First-principles data

We ran Stillinger-Weber (force field) on an ultrathin sheet of ordered Mo₀.₂₅W₀.₇₅S₂ (remark: doubtful: the cell and its end members may not have kept one structure) and found that its energy of mixing from WS2 and MoS2 as such sheets is 0.053 meV/atom.
When an ultrathin sheet of ordered Mo₀.₅W₀.₅S₂ is calculated with PET-OMat-S (machine-learned potential) (remark: doubtful: the cell and its end members may not have kept one structure), the energy of mixing from WS2 and MoS2 as such sheets is -0.606 meV/atom.